PBEsol predicts that Rb2SeBr6 (space group Fm-3m) has a formation energy of -1.09 eV per atom.
optB88-vdW gives Ba2ZrTiO6 (space group Fm-3m) a formation energy of -3.74 eV per atom.
PBE gives MgLu2S4 (space group Fd-3m) (remark: doubtful: it includes the strain energy of another functional's geometry) a formation energy of -1.89 eV per atom.
PBEsol gives Sc2InYN4 (space group P4/mmm) a formation energy of -1.41 eV per atom.